Computed values

With r2SCAN+rVV10, we obtain for I41/amd TiO₂ (anatase) as a freestanding (100) slab 8 cation layers thick (2×1 in-plane cell, uptake of 4 HCl per face per 72 Å²) (remark: not checked against measurements) a diagonal component of the surface stress tensor along the 7.55 Å cell edge (tension positive) of 0.40 N/m, a surface stress component perpendicular to the 7.55 Å axis (positive in tension) of 0.15 N/m and a magnitude of the shear component of the surface stress along the 7.55 Å axis of 0.03 N/m.